We ran DFT (PBEsol) on HgMg3S2Te2 [P3m1] and found that its formation energy is -0.8 eV/atom.
When Zr3GeO8 [I-42m] (+1.6% equibiaxial strain in (001), other strain components zero) is calculated with HSE06@PBE, the calculated band gap is 5.9 eV.